Within harmonic transition-state theory on RPBE//rev-vdW-DF2, the dissociation of adsorbed HCHO into HCO* and H* on Ru(0001) bearing 1.3 hexafluoroacetylacetonate per nm² (1.59 nm² cell, hfac: hexafluoroacetylacetonate) (remark: any barrier to entering the layer is left out) is found to have a log10 of the reaction probability per collision from the gas (300 °C, if the layer doesn't block it) of -0.2.